Simulation summary

amorphous oxide of Ga and Zn in the atomic ratio 1:1, Ga atom (bonded to 4 O; 3.22 Å from the defect) at interstitial H (charge -1; as H on metal; nearest metals Zn at 1.7 Å, Zn at 1.7 Å, Zn at 2.8 Å, Zn at 3.1 Å and Ga at 3.2 Å); LAK on r2SCAN geometries (remark: such values missed their lab check; a learned potential made the glass; usually not the lowest form at this charge; the sign means little, as η is near 1); quadrupole coupling C_Q of ⁷¹Ga: -15.8 MHz